Simulation summary

Calculations on tetragonal AlNbO4 in I-4m2 (Imm2 before geometry optimization) with HSE06 (remark: doubtful: it includes the strain energy of another functional's geometry) yield an energy of formation of -2.92 eV/atom.

Calculations on monoclinic BaKAuF6 in C2 (at the lattice parameters of BaAgAuF6) with WC yield a calculated smallest direct gap of 1.556 eV.

Calculations on ZnHg2SSe2 in Cmc21 (on the lattice of CdHg2SSe2) with LDA yield a calculated band gap of 0.00 eV.

With vdW-DF-cx, we obtain for Sn2BiSbSe5 in R3m a density of states within about 0.2 eV of the Fermi level of 0.132 states/eV per atom.